Computed values

PtSSe in C2/m, -1.5% uniaxial strain along [001] by PBE+D3(BJ) -> longest S–X distance (X = first-shell neighbor) 2.409 Å, average Poisson strain 0.688 %